First-principles data

r2SCAN meta-GGA gives Al at the Σ9 (221)[1-10] symmetric tilt grain boundary in fcc Cu (substituting for Cu 2.2 Å from the boundary plane, one solute atom per 0.77 nm²) (remark: this method missed its lab check) an E<sub>seg</sub> relative to a substitutional site in bulk Cu (negative if bound) of 0.04 eV.